Calculated properties

* LiZn3 [Fm-3m]: PBE density of electronic states g(E) within roughly 0.2 eV on either side of the Fermi level 0.227 states/eV per atom, Fermi-surface average of v<sub>F</sub> 13.08 10⁵ m/s
* CoAgK<sub>2</sub>F<sub>6</sub> [Fm-3m], -0.5% biaxial strain in the (001) plane: PBE (remark: doubtful: the cells may differ in a second way, such as a distortion that only some of them made, so their differences needn't come from the stated change) density of electronic states g(E) within roughly 0.2 eV on either side of the Fermi level 0.680 states/eV per atom, degree of spin polarisation around E<sub>F</sub> -56.24 %, maximum atom-resolved spin moment 2.637 μB, total energy per atom referenced to zero strain -5.568 meV/atom, avg. in-plane stress (+ = tension) -0.406 GPa
* TiTaVSi6 [P2], +2% biaxial strain in the (100) plane: PBEsol density of electronic states g(E) within roughly 0.2 eV on either side of the Fermi level 0.317 states/eV per atom, total energy per atom referenced to zero strain 14.70 meV/atom, avg. in-plane stress (+ = tension) 8.471 GPa
* Ni<sub>2</sub>PtHfSi<sub>4</sub> [Pm]: r2SCAN density of electronic states g(E) within roughly 0.2 eV on either side of the Fermi level 0.384 states/eV per atom
* Al<sub>4</sub>Ni<sub>2</sub>NbTa [Cm], at 5 GPa: LDA density of electronic states g(E) within roughly 0.2 eV on either side of the Fermi level 0.744 states/eV per atom
* VNbSe4 [P-6m2]: LDA density of electronic states g(E) within roughly 0.2 eV on either side of the Fermi level 0.762 states/eV per atom, degree of spin polarisation around E<sub>F</sub> -15.35 %, maximum atom-resolved spin moment 0.727 μB
* SnPt [Pm-3m], on the lattice of CoSn: r2SCAN density of electronic states g(E) within roughly 0.2 eV on either side of the Fermi level 0.285 states/eV per atom, Fermi-surface average of v<sub>F</sub> 10.52 10⁵ m/s, shear modulus (VRH average) 24.43 GPa, Young's modulus E in the Hill approximation 71.64 GPa, C11 356.7 GPa, C12 350.1 GPa
* Ru<sub>3</sub>TaTi<sub>2</sub>Ge<sub>3</sub> [Amm2]: RPBE density of electronic states g(E) within roughly 0.2 eV on either side of the Fermi level 0.602 states/eV per atom